| Crystal | Symmetry | System | Functional | Remark | Result |
|---|---|---|---|---|---|
| Ba2InGa3Al4 | P-4m2 | (112) surface, ending in GaAl over Ba2InGaAl2 | r2SCAN | - | outer atoms move out from slab middle (Al) -0.09 Å; outer atoms move out from slab middle (Ga) -0.32 Å |
| Heusler ScPd2In | Fm-3m | (110) surface, ending in ScPd2In over ScPd2In | r2SCAN | - | outer atoms move out from slab middle (Sc) -0.06 Å; outer atoms move out from slab middle (Pd) -0.15 Å; outer atoms move out from slab middle (In) 0.13 Å |
| RbGdTe4 | P4/nbm | (101) surface, top layer Te, then Te | r²SCAN+rVV10 | - | outer atoms move out from slab middle (Te) -0.08 Å |
| Ca2CuF8 | C2/m | (20-1) surface, top layer F, then F and Ca | r2SCAN | The electron affinity lies outside the usual range, so it may be wrong | outer atoms move out from slab middle (F) 0.19 Å |
| ilmenite-type MgSnO3 | R-3 | (0001) surface, ending in Mg over 3 O | r2SCAN | - | outer atoms move out from slab middle (Mg) -0.55 Å |
| ErNiGa | Pnma | (101) surface, top layer Er, then ErNi | r2SCAN | - | outer atoms move out from slab middle (Er) -0.17 Å |
| B1 CdO | - | (100) surface, top layer CdO, then CdO | r2SCAN | - | outer atoms move out from slab middle (Cd) -0.02 Å; outer atoms move out from slab middle (O) 0.00 Å |
| LiHSO4 | P21/c | (010) surface, top layer LiO, then O | r²SCAN+rVV10 | - | outer atoms move out from slab middle (O) -0.13 Å; outer atoms move out from slab middle (Li) -0.54 Å |
| Sr3MoO6 | P21/c | (010) surface, ending in O over O and SrO | r2SCAN | - | outer atoms move out from slab middle (O) -0.46 Å |
| Sn3Te2Se | P-3m1 | (0001) surface, top layer a half layer of Sn, then Te, Sn and Se | r²SCAN+rVV10 | - | outer atoms move out from slab middle (Sn) -0.32 Å |
| Mg2InSbN4 | Pmn21 | (110) surface, top layer InN, then MgN | r2SCAN | - | outer atoms move out from slab middle (N) -0.01 Å; outer atoms move out from slab middle (In) -0.24 Å |
| shandite-type Rh3Sn2S2 | - | (10-11) surface, top layer a half layer of RhSn, then S | r2SCAN | - | outer atoms move out from slab middle (Sn) -0.16 Å; outer atoms move out from slab middle (Rh) -0.16 Å |